| Crystal | System | Method | Remark | Result |
|---|---|---|---|---|
| reaction Ru(cyclo[C(C(CH3)2)CHCHC(CH3)CHCH])(chd)* → Ru(chd)* + cyclo[C(C(CH3)2)CHCHC(CH3)CHCH]* on Ru(10-11) | chd: 1,3-cyclohexadiene | harmonic transition-state theory on optB88-vdW//rev-vdW-DF2 | the same calculation in rev-vdW-DF2 missed its lab check on barriers; close to its periodic image, so may depend on the cell's size | log10 of the forward rate constant in s⁻¹ (200 °C) 7.7; log10 of the forward rate constant in s⁻¹ (300 °C) 8.8; log10 of the forward rate constant in s⁻¹ (400 °C) 9.5; log10 of the backward rate constant in s⁻¹ (300 °C, per site at unit coverages) -0.6 |
| surface step CH₃C(O)CHC(CH₂)O* + O* → CH₂C(O)CHC(CH₂)O* + OH* on the (111) face of molybdenum | - | harmonic transition-state theory on rev-vdW-DF2 | this method missed its lab check on barriers | log10 of the forward rate constant in s⁻¹ (200 °C, per site at unit coverages) 6.2; log10 of the forward rate constant in s⁻¹ (300 °C, per site at unit coverages) 7.3; log10 of the forward rate constant in s⁻¹ (400 °C, per site at unit coverages) 8.1; log10 of the backward rate constant in s⁻¹ (300 °C, per site at unit coverages) 9.0 |